Formula  Symmetry  System  Functional  Lowest optical phonon at the zone centre (negative if imaginary) [cm⁻¹]
Ca1 F1 H3 K2  #71  +1% biaxial (001) strain at constant perpendicular cell length  HSE06  56.47